Calculated properties

We ran G0W0@ωB97X-D3(BJ)//ωB97X-D3(BJ) on gaseous TaCl4(dmae) (name: tetrachloro(2-dimethylaminoethoxo)tantalum) (remark: not checked against measurements) and found that its binding energy of occupied level 7 counted down from the HOMO, degenerate levels counted once is 11.9 eV, its binding energy of occupied level 8 counted down from the HOMO, degenerate levels counted once is 12.2 eV, its binding energy of occupied level 9 counted down from the HOMO, degenerate levels counted once is 12.7 eV, its binding energy of occupied level 10 counted down from the HOMO, degenerate levels counted once is 12.7 eV, its binding energy of occupied level 11 counted down from the HOMO, degenerate levels counted once is 13.0 eV and its binding energy of occupied level 12 counted down from the HOMO, degenerate levels counted once is 13.4 eV. When gaseous LaEtCl2 (name: dichloro(ethyl)lanthanum) is calculated with G0W0@ωB97X-D3(BJ)//ωB97X-D3(BJ) (remark: not checked against measurements), the binding energy of occupied level 7 counted down from the HOMO, degenerate levels counted once is 15.2 eV, the binding energy of occupied level 8 counted down from the HOMO, degenerate levels counted once is 16.0 eV, the binding energy of occupied level 9 counted down from the HOMO, degenerate levels counted once is 20.2 eV, the binding energy of occupied level 10 counted down from the HOMO, degenerate levels counted once is 22.7 eV, the binding energy of occupied level 11 counted down from the HOMO, degenerate levels counted once is 23.4 eV and the binding energy of occupied level 12 counted down from the HOMO, degenerate levels counted once is 24.1 eV. We ran G0W0@ωB97X-D3(BJ)//ωB97X-D3(BJ) on gaseous Sb(SH)2 (name: bis(sulfanyl)antimony) (remark: not checked against measurements) and found that its binding energy of occupied level 7 counted down from the HOMO, degenerate levels counted once is 11.7 eV, its binding energy of occupied level 8 counted down from the HOMO, degenerate levels counted once is 13.7 eV, its binding energy of occupied level 9 counted down from the HOMO, degenerate levels counted once is 14.2 eV, its binding energy of occupied level 10 counted down from the HOMO, degenerate levels counted once is 16.7 eV, its binding energy of occupied level 11 counted down from the HOMO, degenerate levels counted once is 17.4 eV and its binding energy of occupied level 12 counted down from the HOMO, degenerate levels counted once is 22.3 eV. We ran G0W0@ωB97X-D3(BJ)//ωB97X-D3(BJ) on gaseous ZrCl(OH)2 (name: chlorodihydroxozirconium) (remark: not checked against measurements) and found that its binding energy of occupied level 7 counted down from the HOMO, degenerate levels counted once is 12.9 eV, its binding energy of occupied level 8 counted down from the HOMO, degenerate levels counted once is 16.8 eV, its binding energy of occupied level 9 counted down from the HOMO, degenerate levels counted once is 17.4 eV, its binding energy of occupied level 10 counted down from the HOMO, degenerate levels counted once is 23.8 eV, its binding energy of occupied level 11 counted down from the HOMO, degenerate levels counted once is 30.2 eV and its binding energy of occupied level 12 counted down from the HOMO, degenerate levels counted once is 36.6 eV. We ran G0W0@ωB97X-D3(BJ)//ωB97X-D3(BJ) on gaseous SiH3(NC4H8) (name: (pyrrolidino)silane) and found that its binding energy of occupied level 7 counted down from the HOMO, degenerate levels counted once is 12.7 eV, its binding energy of occupied level 8 counted down from the HOMO, degenerate levels counted once is 13.5 eV, its binding energy of occupied level 9 counted down from the HOMO, degenerate levels counted once is 14.3 eV, its binding energy of occupied level 10 counted down from the HOMO, degenerate levels counted once is 15.1 eV, its binding energy of occupied level 11 counted down from the HOMO, degenerate levels counted once is 15.8 eV and its binding energy of occupied level 12 counted down from the HOMO, degenerate levels counted once is 16.6 eV. When gaseous SbOF2 (name: difluorooxoantimony) is calculated with G0W0@ωB97X-D3(BJ)//ωB97X-D3(BJ) (remark: not checked against measurements), the binding energy of occupied level 7 counted down from the HOMO, degenerate levels counted once is 14.8 eV, the binding energy of occupied level 8 counted down from the HOMO, degenerate levels counted once is 15.2 eV, the binding energy of occupied level 9 counted down from the HOMO, degenerate levels counted once is 15.9 eV, the binding energy of occupied level 10 counted down from the HOMO, degenerate levels counted once is 16.2 eV, the binding energy of occupied level 11 counted down from the HOMO, degenerate levels counted once is 16.5 eV and the binding energy of occupied level 12 counted down from the HOMO, degenerate levels counted once is 19.5 eV. We ran G0W0@ωB97X-D3(BJ)//ωB97X-D3(BJ) on gaseous NbF4(NCO) (name: tetrafluoro(isocyanato)niobium) (remark: not checked against measurements) and found that its binding energy of occupied level 7 counted down from the HOMO, degenerate levels counted once is 17.0 eV, its binding energy of occupied level 8 counted down from the HOMO, degenerate levels counted once is 17.2 eV, its binding energy of occupied level 9 counted down from the HOMO, degenerate levels counted once is 17.3 eV, its binding energy of occupied level 10 counted down from the HOMO, degenerate levels counted once is 17.4 eV, its binding energy of occupied level 11 counted down from the HOMO, degenerate levels counted once is 17.8 eV and its binding energy of occupied level 12 counted down from the HOMO, degenerate levels counted once is 18.1 eV. We ran G0W0@ωB97X-D3(BJ)//ωB97X-D3(BJ) on gaseous RhI3 (name: rhodium triiodide) (remark: not checked against measurements; a ground state's spin is unsure) and found that its binding energy of occupied level 7 counted down from the HOMO, degenerate levels counted once is 11.9 eV, its binding energy of occupied level 8 counted down from the HOMO, degenerate levels counted once is 20.9 eV and its binding energy of occupied level 9 counted down from the HOMO, degenerate levels counted once is 21.5 eV. When gaseous GeHFCl (name: chlorofluorogermyl radical) is calculated with G0W0@ωB97X-D3(BJ)//ωB97X-D3(BJ) (remark: not checked against measurements), the binding energy of occupied level 7 counted down from the HOMO, degenerate levels counted once is 15.3 eV, the binding energy of occupied level 8 counted down from the HOMO, degenerate levels counted once is 15.3 eV, the binding energy of occupied level 9 counted down from the HOMO, degenerate levels counted once is 15.8 eV, the binding energy of occupied level 10 counted down from the HOMO, degenerate levels counted once is 18.5 eV, the binding energy of occupied level 11 counted down from the HOMO, degenerate levels counted once is 19.1 eV and the binding energy of occupied level 12 counted down from the HOMO, degenerate levels counted once is 25.5 eV. When gaseous Cr(OAc)3 (name: tris(acetato)chromium) is calculated with G0W0@ωB97X-D3(BJ)//ωB97X-D3(BJ) (remark: not checked against measurements), the binding energy of occupied level 7 counted down from the HOMO, degenerate levels counted once is 12.2 eV, the binding energy of occupied level 8 counted down from the HOMO, degenerate levels counted once is 12.8 eV, the binding energy of occupied level 9 counted down from the HOMO, degenerate levels counted once is 12.8 eV, the binding energy of occupied level 10 counted down from the HOMO, degenerate levels counted once is 13.8 eV, the binding energy of occupied level 11 counted down from the HOMO, degenerate levels counted once is 14.2 eV and the binding energy of occupied level 12 counted down from the HOMO, degenerate levels counted once is 14.3 eV. When gaseous AsI3 (name: arsenic triiodide) is calculated with G0W0@ωB97X-D3(BJ)//ωB97X-D3(BJ) (remark: not checked against measurements), the binding energy of occupied level 7 counted down from the HOMO, degenerate levels counted once is 21.3 eV and the binding energy of occupied level 8 counted down from the HOMO, degenerate levels counted once is 23.2 eV. We ran G0W0@ωB97X-D3(BJ)//ωB97X-D3(BJ) on gaseous PH2(NEt2) (name: (diethylamino)phosphine) and found that its binding energy of occupied level 7 counted down from the HOMO, degenerate levels counted once is 13.3 eV, its binding energy of occupied level 8 counted down from the HOMO, degenerate levels counted once is 13.9 eV, its binding energy of occupied level 9 counted down from the HOMO, degenerate levels counted once is 14.7 eV, its binding energy of occupied level 10 counted down from the HOMO, degenerate levels counted once is 15.8 eV, its binding energy of occupied level 11 counted down from the HOMO, degenerate levels counted once is 16.4 eV and its binding energy of occupied level 12 counted down from the HOMO, degenerate levels counted once is 18.4 eV. We ran G0W0@ωB97X-D3(BJ)//ωB97X-D3(BJ) on gaseous SiClBr2 (name: dibromochlorosilyl radical) (remark: not checked against measurements) and found that its binding energy of occupied level 7 counted down from the HOMO, degenerate levels counted once is 12.4 eV, its binding energy of occupied level 8 counted down from the HOMO, degenerate levels counted once is 13.0 eV, its binding energy of occupied level 9 counted down from the HOMO, degenerate levels counted once is 13.4 eV, its binding energy of occupied level 10 counted down from the HOMO, degenerate levels counted once is 14.0 eV, its binding energy of occupied level 11 counted down from the HOMO, degenerate levels counted once is 14.1 eV and its binding energy of occupied level 12 counted down from the HOMO, degenerate levels counted once is 14.4 eV. We ran G0W0@ωB97X-D3(BJ)//ωB97X-D3(BJ) on gaseous AuCl(C2H4) (name: chloro(ethylene)gold) (remark: not checked against measurements) and found that its binding energy of occupied level 7 counted down from the HOMO, degenerate levels counted once is 12.4 eV, its binding energy of occupied level 8 counted down from the HOMO, degenerate levels counted once is 12.7 eV, its binding energy of occupied level 9 counted down from the HOMO, degenerate levels counted once is 14.1 eV, its binding energy of occupied level 10 counted down from the HOMO, degenerate levels counted once is 14.6 eV, its binding energy of occupied level 11 counted down from the HOMO, degenerate levels counted once is 16.5 eV and its binding energy of occupied level 12 counted down from the HOMO, degenerate levels counted once is 17.8 eV. When gaseous BF2(NH3) (name: amminedifluoroboron) is calculated with G0W0@ωB97X-D3(BJ)//ωB97X-D3(BJ) (remark: not checked against measurements), the binding energy of occupied level 7 counted down from the HOMO, degenerate levels counted once is 16.7 eV, the binding energy of occupied level 8 counted down from the HOMO, degenerate levels counted once is 17.0 eV, the binding energy of occupied level 9 counted down from the HOMO, degenerate levels counted once is 18.9 eV, the binding energy of occupied level 10 counted down from the HOMO, degenerate levels counted once is 19.5 eV, the binding energy of occupied level 11 counted down from the HOMO, degenerate levels counted once is 30.7 eV and the binding energy of occupied level 12 counted down from the HOMO, degenerate levels counted once is 36.3 eV. When gaseous Fe(CO)3(CNMe) (name: tricarbonyl(methyl isocyanide)iron) is calculated with G0W0@ωB97X-D3(BJ)//ωB97X-D3(BJ) (remark: not checked against measurements; a ground state's spin is unsure), the binding energy of occupied level 7 counted down from the HOMO, degenerate levels counted once is 13.7 eV, the binding energy of occupied level 8 counted down from the HOMO, degenerate levels counted once is 13.8 eV, the binding energy of occupied level 9 counted down from the HOMO, degenerate levels counted once is 13.9 eV, the binding energy of occupied level 10 counted down from the HOMO, degenerate levels counted once is 14.0 eV, the binding energy of occupied level 11 counted down from the HOMO, degenerate levels counted once is 14.9 eV and the binding energy of occupied level 12 counted down from the HOMO, degenerate levels counted once is 15.1 eV.